| formula | symmetry | case | functional | remark | result |
|---|---|---|---|---|---|
| LaWO4 | No. 13 | - | r2SCAN+U | - | net magnetization 0.00 Bohr magnetons per atom |
| Ti16SiC8As7 | P-6m2 | - | r²SCAN | - | net magnetization 0.00 Bohr magnetons per atom |
| VPd6Cd | No. 123 | - | r²SCAN | - | calculated density 10.99 g/cm3; energy relative to competing phases -22 meV atom⁻¹; E_coh 4.11 eV atom⁻¹; total DOS at the Fermi energy 0.62 per eV per atom |
| YNi4P2 | P42/mnm | - | r²SCAN | - | formation energy per atom -0.86 eV atom⁻¹ |
| Ti3ZnN | Cmcm | interstitial Al | r²SCAN | - | change in total magnetic moment of the cell on adding one Al atom 0.00 μ_B |
| zinc-blende cadmium selenide | No. 216 | interstitial sodium (Na_i) | a hydrogen-like model (on r2SCAN's band mass) | a hydrogen-like estimate | donor CTL below the CB minimum 0.01 eV; distance of the deepest charge transition level from the closer band edge 0.01 eV |
| Fe3PtN | No. 221 | - | r²SCAN | - | formation energy per atom -0.22 eV atom⁻¹ |
| Ti4Ge3Si | P21/m | interstitial Ne | r²SCAN | - | Ne binding energy (one added atom) -5.68 eV; relaxation volume of one Ne interstitial 16.4 Å³; change in total magnetic moment of the cell on adding one Ne atom 0.00 μ_B |
| SrCu3O4 | No. 65 | - | r²SCAN | - | compression modulus 98 GPa |
| CaSc5Pd6 | No. 65 | - | r²SCAN | - | average volume per atom 18.4 Å3/atom |
| AgAlSnS4 | I-4 | - | r²SCAN | - | r2SCAN-calculated ε_inf 5.62 |
| Ga2(SO4)(TeO3)(OH)2(001) surface | No. 11 | - | r2SCAN+rVV10 | - | depth of the conduction band minimum below the vacuum level in semilocal DFT 4.23 eV; semi-local DFT ionization potential (IP) 9.17 eV |
| double perovskite Sr2GdRuO6 | - | - | r²SCAN | - | calculated density 6.30 g/cm3; energy relative to competing phases -15 meV atom⁻¹; E_coh 5.78 eV atom⁻¹ |
| zinc cyanamide(110) surface | No. 122 | - | the study of adsorption in HSE06+D4 (starting from r2SCAN's structures) | - | energy change on hydrogen adsorption using the HSE06 hybrid functional with Grimme's D4 dispersion 1.27 eV |
| ordered Mg0.5Zn0.5S | No. 115 | - | the study of doping limits (r2SCAN+rVV10, against HSE06's band edges) | - | n-type pinning energy below the CBM 0.11 eV; lowest Fermi level attainable by p-type doping, referenced to the VBM 0.16 eV |
| Zr5Sb3(11-22) surface | No. 193 | - | r2SCAN+rVV10 | - | E_surf 1.41 J m-2 |
| full-Heusler Co2FeSi(110) surface | - | slab: large | r²SCAN | - | adsorption energy E_ads of H at the r2SCAN level -0.76 eV; adsorption energy E_ads of N at the r2SCAN level -0.40 eV; E_ads(H) − E_ads(N) (r2SCAN) -0.366 eV |
| Ag7AuTa4Nb4O24(110) surface | No. 107 | - | r²SCAN | - | E_surf 1.06 J m-2 |
| CrSn(PO4)2 | No. 11 | - | r2SCAN+U | - | maximum atomic magnetic moment μ_max 3.09 μ_B; saturation magnetization 0.00 T; min(E_non-FM) − E_FM -2 meV per magnetic atom |
| TlDyTe4 | No. 125 | - | r²SCAN | - | formation energy per atom -0.82 eV atom⁻¹ |
| Cs20CBi16 | P1 | no spin | r2SCAN+rVV10 | - | average volume per atom 45.9 Å3/atom |
| SrCu2Ga | No. 166 | - | r2SCAN+rVV10 | - | modulus of elasticity in shear 30 GPa; Young's modulus of elasticity 77 GPa |
| LiTi7Al24 | No. 123 | - | r²SCAN | - | compression modulus 108 GPa |
| Ba2MgSeO6 | No. 225 | - | r²SCAN | - | formation energy per atom -2.25 eV atom⁻¹ |